* SrSbAsO6 (space group P312): AM05 volume 13.8 Å3/atom
* Pd₃Pt₃Ag₂ (space group No. 12): r2SCAN enthalpy of formation -0.05 eV/atom
* Cd₃Sn₂Se₂Te₃ (space group No. 160), on the lattice of Pb3Sn2Se2Te3: MACE-MPA-0 (machine-learned potential) (remark: without LO-TO splitting) highest Γ-point phonon frequency 139 1/cm
* VNb₅N₃ (space group No. 8): r2SCAN enthalpy of formation -1.03 eV/atom
* GaAl2N2Sb (space group Cm): HSE06 calculated VBM–CBM gap 0.00 eV
* ZrIr₂Ni (space group No. 123): r2SCAN bulk resistivity at room temperature 12.6 uOhm cm
* Ag2NiAl3 (space group P4/mmm), on the lattice of Rh2NiAl3: r2SCAN bulk resistivity at room temperature 5.3 uOhm cm
* SnO₂ (space group No. 62): r2SCAN calculated direct band gap 2.237 eV; vs experiment: SnO2 (P42/mnm): band gap = 3.5 eV (n-type electrode)